NaAg2OsBr8 (space group P2/m) / r2SCAN+rVV10 / V_zz(Os): 16.1 ×10²¹ V/m² / EFG asymmetry (Os): 0.47 / abs(C_Q) for Os: 335 MHz / maximum osmium nuclear quadrupole resonance (NQR) frequency: 174 MHz
Ni5AuZn4 (space group P4/mmm) / r²SCAN / V_zz(Au): 2.26 ×10²¹ V/m² / EFG asymmetry (Au): 0.00 / abs(C_Q) for Au: 29.9 MHz / maximum gold nuclear quadrupole resonance (NQR) frequency: 15.0 MHz
Ag₂AuMg₄Pd (space group R3̄m) / r²SCAN / V_zz(Au): 2.73 ×10²¹ V/m² / EFG asymmetry (Au): 0.00 / abs(C_Q) for Au: 36.1 MHz / maximum gold nuclear quadrupole resonance (NQR) frequency: 18.0 MHz
Ga₂Mg₂Pt (space group C2/m) / r²SCAN / V_zz(Pt): -11.1 ×10²¹ V/m² / EFG asymmetry (Pt): 0.69
MgNiIr2 (space group C2/m) / r²SCAN / V_zz(Ir): 6.13 ×10²¹ V/m² / EFG asymmetry (Ir): 0.49 / abs(C_Q) for Ir: 121 MHz / maximum iridium nuclear quadrupole resonance (NQR) frequency: 62.8 MHz
CaF₆Ir (space group C2/m) / r2SCAN+rVV10 / V_zz(Ir): -40.3 ×10²¹ V/m² / EFG asymmetry (Ir): 0.30
AuGe₁₂P₃Si₁₆ (space group P1) / r²SCAN / V_zz(Au): -12.4 ×10²¹ V/m² / EFG asymmetry (Au): 0.31 / abs(C_Q) for Au: 164 MHz / maximum gold nuclear quadrupole resonance (NQR) frequency: 83.3 MHz
IrNi₄Pd (space group P4/mmm) / r²SCAN / V_zz(Ir): 2.25 ×10²¹ V/m² / EFG asymmetry (Ir): 0.00 / abs(C_Q) for Ir: 44.3 MHz / maximum iridium nuclear quadrupole resonance (NQR) frequency: 22.2 MHz
H₅IrY (space group Immm) / r²SCAN / V_zz(Ir): 38.3 ×10²¹ V/m² / EFG asymmetry (Ir): 0.20 / abs(C_Q) for Ir: 756 MHz / maximum iridium nuclear quadrupole resonance (NQR) frequency: 381 MHz
SrCaPt2Zn2 (space group P-3m1) / r²SCAN / V_zz(Pt): 15.7 ×10²¹ V/m² / EFG asymmetry (Pt): 0.00
Ge₄IrPd₃Y₂ (space group P4mm) / r²SCAN / V_zz(Ir): 1.97 ×10²¹ V/m² / EFG asymmetry (Ir): 0.00 / abs(C_Q) for Ir: 38.9 MHz / maximum iridium nuclear quadrupole resonance (NQR) frequency: 19.4 MHz
Ca2Pt2Au (space group Immm) / r²SCAN / V_zz(Pt): 33.0 ×10²¹ V/m² / EFG asymmetry (Pt): 0.68
AgMg₄Pd₂Pt (space group R3̄m) / r²SCAN / V_zz(Pt): -1.27 ×10²¹ V/m² / EFG asymmetry (Pt): 0.00
Ba₄Pd₃Pt (space group Pmm2) / r²SCAN / V_zz(Pt): 18.0 ×10²¹ V/m² / EFG asymmetry (Pt): 0.72
mercury (space group Cmmm) / r²SCAN / V_zz(Hg): -7.41 ×10²¹ V/m² / EFG asymmetry (Hg): 0.10 / abs(C_Q) for Hg: 69.3 MHz / maximum mercury nuclear quadrupole resonance (NQR) frequency: 34.7 MHz
NiPdAu2 (space group P4/mmm) / r²SCAN / V_zz(Au): -1.83 ×10²¹ V/m² / EFG asymmetry (Au): 0.62 / abs(C_Q) for Au: 24.1 MHz / maximum gold nuclear quadrupole resonance (NQR) frequency: 12.8 MHz